Simulation summary

Within DFT-r2SCAN, a (001) slab of OTi2Zn (Cmcm, orthorhombic) (d_slab = 6.2 Å) is found to have a mean nearest-neighbour distance of 2.162 Å, a separation of the film's two opposite outermost atomic planes of 4.526 Å and a minimum nearest-neighbour distance of 1.935 Å.
A (010) slab of Cu2SeSiTe2 (Cmc2_1, orthorhombic) (d_slab = 3.5 Å) was studied in DFT-r2SCAN, where its mean nearest-neighbour distance equals 2.340 Å, its separation of the film's two opposite outermost atomic planes equals 1.994 Å and its minimum nearest-neighbour distance equals 2.210 Å.
A (100) slab of Al5Ni2Zr (I4/mmm, tetragonal) (d_slab = 6.0 Å) was studied in DFT-r2SCAN, where its mean nearest-neighbour distance equals 2.477 Å, its separation of the film's two opposite outermost atomic planes equals 4.146 Å and its minimum nearest-neighbour distance equals 2.311 Å.
A 2D sheet of ordered SnTe0.25S1.75 (P3m1, trigonal) (layer count 1) was studied in HSE06+D3, where its mean nearest-neighbour distance equals 2.590 Å, its thickness between the outermost atoms equals 3.319 Å and its lattice parameter a equals 7.400 Å.
A (100) slab of ordered HgSe0.5Te0.5 (Pmn2_1, orthorhombic) (d_slab = 6.7 Å) was studied in DFT-r2SCAN, where its mean nearest-neighbour distance equals 2.682 Å, its separation of the film's two opposite outermost atomic planes equals 5.040 Å and its minimum nearest-neighbour distance equals 2.621 Å.
A (110) slab of Te4Ti (P4/mcc, tetragonal) (d_slab = 13.7 Å) was studied in DFT-r2SCAN, where its mean nearest-neighbour distance equals 2.825 Å, its separation of the film's two opposite outermost atomic planes equals 13.29 Å and its minimum nearest-neighbour distance equals 2.689 Å.
A (110) film of CeC2 (about 10 Å thick, with Sr for the outermost Ce) was studied in DFT-PBEsol, where its mean nearest-neighbour distance equals 1.683 Å, its thickness between the outermost atoms equals 8.196 Å and its d_NN between a substituted site and the rest of the film equals 2.499 Å.
A (010) slab of PtSc6Se5 (C2/m, monoclinic) (d_slab = 5.7 Å) was studied in DFT-r2SCAN, where its mean nearest-neighbour distance equals 2.619 Å, its separation of the film's two opposite outermost atomic planes equals 4.020 Å and its minimum nearest-neighbour distance equals 2.481 Å.